{"formula": "Ge3SnS2Se2", "sg": "Cmmm", "xc": "r2SCAN", "remark": "without LO-TO splitting", "highest Γ-point phonon frequency [cm⁻¹]": 223}
{"formula": "Zr2NbAg", "sg": "P4/mmm", "xc": "PBEsol", "remark": "without LO-TO splitting", "highest Γ-point phonon frequency [cm⁻¹]": 201}